1. Zr5TaAsN5 [Cm], near configuration: PET-OMAD-S (machine-learned potential) pair association energy (negative favors association) -1.155 eV
2. SrHf7C8 [Fmmm], close pair: LDA (remark: doubtful: it includes the strain energy of another functional's geometry) pair association energy (negative favors association) -0.393 eV
3. MnIr5Sn6 [P-31m], mid pair: CHGNet 0.3.0 (machine-learned potential) pair association energy (negative favors association) 0.019 eV
4. Zr2Rh25 [Immm], close pair: LDA (remark: doubtful: it includes the strain energy of another functional's geometry) pair association energy (negative favors association) 0.382 eV
5. SnPt7Al4 [Cm], distant pair: r2SCAN (remark: doubtful: the reference from which the result counts may be unsound) pair association energy (negative favors association) 1.064 eV
6. Ru8PbB9 [R3m], close pair: MACE-MPA-0 (machine-learned potential) (remark: doubtful: the cell, or its vacuum, may be too small for this result) pair association energy (negative favors association) -2.595 eV
7. Ba7ZrCa4Au4 [Cm], mid pair: HSE06 (remark: doubtful: it includes the strain energy of another functional's geometry) pair association energy (negative favors association) 0.046 eV
8. LiW15 [Cmmm], mid pair: PBEsol (remark: doubtful) pair association energy (negative favors association) 0.430 eV
9. Rb13Ba2Au5Br10 [I4], distant pair: rev-vdW-DF2 (remark: doubtful: it includes the strain energy of another functional's geometry) pair association energy (negative favors association) 0.585 eV
10. Ag4In2B2PSe7 [P1], near configuration: PET-OMAD-S (machine-learned potential) pair association energy (negative favors association) 0.204 eV
11. Y3MnAlPS6 [P1], close pair: HSE12 (remark: not the ground state; doubtful: it includes the strain energy of another functional's geometry) pair association energy (negative favors association) 0.721 eV
12. Sr6Au9Ag3Al10Cd2 [P2], near configuration: HISS (remark: doubtful: it includes the strain energy of another functional's geometry) pair association energy (negative favors association) 0.077 eV
13. Zn10S2TeSe7 [C2], mid pair: HSE06 (remark: doubtful: the cell, or its vacuum, may be too small for this result) pair association energy (negative favors association) -0.021 eV
14. In8MgSe7 [Cm], near configuration: rVV10 (remark: doubtful) pair association energy (negative favors association) -0.896 eV
15. Zr6Si2O15F [Cm], distant pair: optB88-vdW (remark: doubtful: it includes the strain energy of another functional's geometry) pair association energy (negative favors association) -0.883 eV
16. Mg25Sn2Te27 [Imm2], mid pair: PBEsol pair association energy (negative favors association) -0.050 eV
17. Pd7PtGe4Si4 [Cm], distant pair: HSE06 (remark: doubtful: it includes the strain energy of another functional's geometry) pair association energy (negative favors association) -0.076 eV
18. K4Sc2In2PO7 [P1], middle pair: HSE12s (remark: doubtful: it includes the strain energy of another functional's geometry) pair association energy (negative favors association) -2.729 eV
19. Ga5SnP2As2Sb2 [P1], near configuration: HSE06 (remark: doubtful: it includes the strain energy of another functional's geometry) pair association energy (negative favors association) -0.313 eV
20. Nb8FeS9 [R3m], far pair: PET-OMat-S (machine-learned potential) pair association energy (negative favors association) 0.185 eV
21. Zr6NiSi5 [P-1], distant pair: PBEsol (remark: doubtful) pair association energy (negative favors association) 0.111 eV
22. In15Ga9Te12As2Se10 [Cm], near configuration: rVV10 (remark: doubtful: the reference from which the result counts may be unsound) pair association energy (negative favors association) -0.063 eV
23. Y12Pb2As7Sb7 [R-3], distant pair: r2SCAN+SOC (remark: doubtful: it includes the strain energy of another functional's geometry) pair association energy (negative favors association) 0.040 eV
24. K6Pt3Ge2C16N18 [P1], distant pair: r2SCAN pair association energy (negative favors association) -0.751 eV